## Ir<sub>2</sub>B<sub>3</sub> in P6<sub>3</sub>/mmc, #194
r²SCAN results
volume: 10.2 Å³/atom

## Ba<sub>5</sub>HB<sub>3</sub>O<sub>9</sub> in C222<sub>1</sub>, #20
r²SCAN results
volume: 16.6 Å³/atom